Computed values

TiSi (Pnma, no. 62), V_Si⁰, rich limits from the elemental reference phases or the onset of spontaneous vacancy formation, neglecting secondary compound phases
functional: optB86b-vdW on r2SCAN geometries
remark: not checked against measurements
energy of formation at Ti-rich chemical potentials: 1.25 eV
energy of formation at Si-rich chemical potentials: 2.80 eV

CH2 adsorbed on Si-terminated tetragonal WSi2(112) precovered with 4.8 CH3 per nm², 1.24 nm² cell
functional: optB88-vdW//rev-vdW-DF2
remark: the same calculation in rev-vdW-DF2 missed its lab check on clean surfaces
E_f (vs. CH₄(g), H₂(g)): 0.92 eV

oxygen vacancy (V_O) in amorphous indium scandium oxide with In:Sc = 5:1, mean over sites, Fermi level at the conduction band minimum, against ½O₂
functional: HSE06 (relaxed in HSE06)
remark: a learned potential made the glass; not checked against measurements; at some sites another trap is over 1 eV lower
formation energy in charge state 0: 3.58 eV

AlCl₃F on the Al-terminated (110) surface of Al₃Ta precovered with 8.6 F/nm², supercell area of 1.4 nm²
functional: r2SCAN+rVV10//rev-vdW-DF2
remark: the same calculation in rev-vdW-DF2 missed its lab check on clean surfaces; the surface itself rearranges; an adsorbed state may be short-lived
E_f (vs. Al(s), HCl(g), HF(g), H₂(g)): -7.02 eV

interstitial H atom near the interface of a Si₃N₄ layer on Si(111), 0.9 Å into the amorphous Si3N4 from interface 1, bonded to 1 N at charge +1, bonded to 1 N at charge -1, Fermi level at the VBM of Si, against H2 molecules
functional: HISS
remark: one site in one model; not checked against measurements
defect formation energy in charge state +1: -1.48 eV

CH₃O adsorbed on Ru(0001) precovered with 1.3 dmbd per nm², 1.59 nm² cell, dmbd: 2,3-dimethylbutadiene
functional: optB88-vdW//rev-vdW-DF2
remark: the same calculation in rev-vdW-DF2 missed its lab check on clean surfaces
formation energy E_f with respect to gaseous CH₄, H₂O and H₂: 0.43 eV

oxygen interstitial close to the amorphous HfO₂/amorphous InGaZnO₄ interface, 1.1 Å into the amorphous InGaZnO4 from interface 1, bonded to 1 Hf + 1 O + 1 Zn at charge +2, bonded to 2 In + 1 Zn at charge -2, Fermi level at the VBM of amorphous InGaZnO4, against O2 molecules
functional: hybrid DFT (HSE06)
remark: one site in one model; the defect moves or rebonds away from this site; not checked against measurements
defect formation energy in charge state 0: 0.83 eV

HfHCp(NH)Cl adsorbed on Hf/N-terminated HfN(100)
functional: RPBE//rev-vdW-DF2
remark: the same calculation in rev-vdW-DF2 missed its lab check
formation energy referenced to solid Hf and gas-phase CH₄, HCl, NH₃ and H₂: 1.64 eV

interstitial hydrogen near the interface of a HfO₂ layer on In-terminated InP(001), 4.3 Å into the amorphous HfO2 from interface 1, the upper cation-terminated (001) face of InP against HfO2, bonded to 1 O at charge +1, bonded to 3 Hf at charge -1, Fermi level at the VBM of InP, against H2 molecules
functional: HISS
remark: one site in one model; includes a wider rearrangement of the stack; not checked against measurements
defect formation energy in charge state +1: -1.83 eV

CCF₃* on Ir(100)
functional: r2SCAN+rVV10//rev-vdW-DF2
remark: the same calculation in rev-vdW-DF2 missed its lab check
formation energy E_f with respect to gaseous CH₄, HF and H₂: 2.59 eV

Hf(CH3O)(MeCp) adsorbed on Si-terminated HfSi(210) (axes b < c < a)
functional: rev-vdW-DF2
remark: this method missed its lab check
E_f (vs. Hf(s), CH₄(g), H₂O(g), H₂(g)): 3.41 eV

CH₃N(CH₂)CHCH* on Co/Si-terminated CoSi₂(110)
functional: optB88-vdW//rev-vdW-DF2
remark: the same calculation in rev-vdW-DF2 missed its lab check
formation energy E_f with respect to gaseous CH₄, NH₃ and H₂: 3.51 eV